compound & symmetry & system & theory & specific surface energy [J/m2] \\
\hline
AgTaWO$_{6}$(010) slab & #46 & - & r²SCAN+rVV10 & 1.09 \\
MgGe$_{2}$O$_{5}$(201) slab & #55 & - & DFT-r2SCAN & 1.25 \\
YPd$_{2}$O$_{4}$(101) slab & #88 & - & DFT-r2SCAN & 1.62 \\
MgCd$_{3}$S$_{4}$(120) slab & #31 & - & r²SCAN+rVV10 & 0.60 \\
Co5Al6 & Immm & (123) surface & DFT-r2SCAN & 2.17 \\
Sr$_{3}$Ge$_{2}$O$_{7}$(010) slab & #14 & - & r²SCAN+rVV10 & 0.92 \\
orthorhombic Mo$_{2}$C(102) slab & - & - & DFT-r2SCAN & 2.74 \\
Zr$_{2}$Mo$_{2}$C$_{3}$(31-1) slab & #12 & - & DFT-r2SCAN & 1.89 \\